- adsorbate-free Cu(111) surface, ordered monolayer of the sulfonic acid C10H5F17O3S (R-SO3H → RSO3* + ½ H2, R = 1H,1H,2H,2H-perfluorodecyl), 2.6 molecules per nm², 1 per cell: r2SCAN+rVV10 on rev-vdW-DF2 geometries (remark: this kind of calculation missed its lab check; such changes were mostly too negative) change in work function after coating (Δφ) -0.35 eV
- adsorbate-free W(110) surface, ordered monolayer of the phosphonic acid C8H19O3P (R-PO(OH)2 → RPO3* + H2, R = octyl), 4.72 molecules per nm², 1 per cell: BEEF-vdW on rev-vdW-DF2 geometries (remark: this kind of calculation missed its lab check; such changes were mostly too negative) change in work function after coating (Δφ) -1.59 eV
- pristine (0001) face of the α polymorph of Al2O3, ordered monolayer of the phosphonic acid C18H39O3P (R-PO(OH)2 → RPO3H* + H*, R = octadecyl, H* on a surface anion), 5.11 molecules per nm², 1 per cell: r2SCAN+rVV10 on rev-vdW-DF2 geometries (remark: this kind of calculation missed its lab check; such changes were mostly too negative; protons moved, so the layer isn't quite the equation's product; includes a rearrangement of the surface) coating-induced vacuum level shift without band bending -0.04 eV
- bare Mo(110), ordered monolayer of the alkyne C6H10 (R-C≡CH → RCC* + ½ H2, R = butyl), 3.58 molecules per nm², 1 per cell: rev-vdW-DF2 (remark: this kind of calculation missed its lab check; such changes were mostly too negative) change in work function after coating (Δφ) -0.88 eV
- bare monoclinic HfO2(001), ordered monolayer of the sulfonic acid C8H18O3S (R-SO3H → RSO3* + H*, R = octyl, H* on a surface anion), 3.79 molecules per nm², 1 per cell: rev-vdW-DF2 (remark: this kind of calculation missed its lab check; such changes were mostly too negative) coating-induced vacuum level shift without band bending -1.28 eV
- adsorbate-free Ru(0001) surface, ordered monolayer of the thiol C7H8S (R-SH → RS* + ½ H2, R = benzyl), 4.54 molecules per nm², 2 per cell: r2SCAN+rVV10 on rev-vdW-DF2 geometries (remark: this kind of calculation missed its lab check; such changes were mostly too negative) change in work function after coating (Δφ) -1.78 eV